{"formula": "In-Ga-Zn oxide (amorphous, 5:1:3 metal atomic ratio)", "case": "O atom (bonded to 2 In and 2 Zn at 2.01 to 2.22 Å), quenched structure 6, no defects", "xc": "HSE06 on r2SCAN geometries", "remark": "such values missed their lab check; a learned potential made the glass", "quadrupole coupling C_Q of ¹⁷O [MHz]": 2.49}
{"formula": "ordered Mg0.75Cd0.25Te", "sg": "P-43m, cubic", "case": "Li replacing Mg, ordered alloy, under the most favorable growth conditions for the defect, Δμ_Li = -1.72 eV and Δμ_Mg = -1.96 eV relative to the elemental phases", "xc": "r2SCAN+rVV10 with HSE06 band edges", "remark": "not checked against measurements", "formation energy with Fermi level at valence band top (charge +1) [eV]": 1.01, "formation energy with Fermi level at valence band top (charge -1) [eV]": 1.65, "formation energy with Fermi level in mid gap [eV]": 0.28}